DFT results

Task: estimate the r²SCAN+rVV10 result for the reaction Al-O + H2 → Al-H + H-O of one molecule with one Al-O bond in amorphous phase of LaAlO3 (at one 1.76 Å bond picked as typical, with the attacked Al bonded to 4 O, and the leaving O to 2 Al and 1 La at angles of 113° and 125° to the bond, at the transition state) (remark: a learned potential made the glass; other bonds change too; the attacked bond doesn't fully break).
Answer: QTAIM charge of the attacked Al center 2.46 e, q_Bader(leaving O) -1.50 e, Bader charge of the molecule's attacking hydrogen -0.56 e and Bader effective charge of the H atom that undergoes transfer 0.48 e